DFT results

[r2SCAN+U] Ba₃Fe₂IrO₉ (P6₃mc, #186): saturation magnetization = 0.17 T
[DFT-HSE06] C₁₆H₁₃BF₂O₃ (P-1, #2): calculated minimum direct energy gap = 2.56 eV, calculated band gap including spin-orbit coupling = 2.47 eV